compound  system  theory  remark  χ (from bulk CBM, face with higher E_vac) [eV]  electron affinity measured from the bulk EC to the lower of the two surface vacuum levels [eV]
Pca2_1 ZrO2 (110) slab in vacuum (8 cation layers)  polar c axis, 3 O replaced with F (2 F per O) on each face of a 37 Å² surface cell  r2SCAN+rVV10  not checked against measurements; it may have no barrier to the lower form; only metastable; the k-mesh can miss a band edge  5.25  5.13
a free-standing (001) film of 7 cation layers cut from monoclinic (P21/c) Hf0.5Zr0.5O2  Hf and Zr in alternate planes, bare  r2SCAN+rVV10  not checked against measurements; the k-mesh can miss a band edge  3.41  3.29